Computed values

According to HSE06 hybrid DFT, Nb4CN3 (Fmm2, no. 42) has a computed bandgap of 0.0 eV.
At the MS-B86bl level, Rb2SrMgBi2 (P-4m2, no. 115) shows a cell volume per atom of 44 Å3/atom.
At the AM05 level, Sc2S3 (R-3) (at 2 GPa) shows a cell volume per atom of 21 Å3/atom.
According to PET-OMat-S (machine-learned potential), Ca2CuIn (P4/mmm, no. 123) has a cell volume per atom of 25 Å3/atom.
According to vdW-DF3-opt1, HfIr (P4/mmm, no. 123) (keeping the NbIr lattice) (remark: without LO-TO splitting) has a highest optical phonon frequency at Γ of 163 cm-1.
At the MACE-MPA-0+D3(BJ) (machine-learned potential) level, AgNCO (Cmcm, no. 63) (+0.8% (010) biaxial strain) (remark: without LO-TO splitting) shows a highest optical phonon frequency at Γ of 2033 cm-1.
At the r2SCAN+D3(BJ) level, HfTeS4 (C2/m, no. 12) shows a heat of formation of -0.9 eV per atom.
According to rSCAN, MgZnCd2Te4 (Cm, no. 8) (remark: doubtful: it includes the strain energy of another functional's geometry) has a mixing energy relative to MgCdTe2 and ZnCdTe2 in the Cm structure of 4.950 meV per atom.
According to r2SCAN+rVV10, 1T-HfS2 (+0.75% (0001) biaxial strain) has a cell volume per atom of 23 Å3/atom.
At the rVV10 level, CdSiS3 (R-3, no. 148) shows an elastic stiffness constant C13 of 34.64 GPa, an elastic stiffness constant C33 of 107.8 GPa, an elastic stiffness constant C44 of 5.58 GPa and an isotropic Poisson ratio (VRH) of 0.384.
According to AM05, NaLi2BrI2 (I4/mmm, no. 139) (at 2 GPa) has a cell volume per atom of 25 Å3/atom.
At the RS-DDH level, Cs3TlF4 (R3m) shows a computed minimum vertical band gap of 7.527 eV.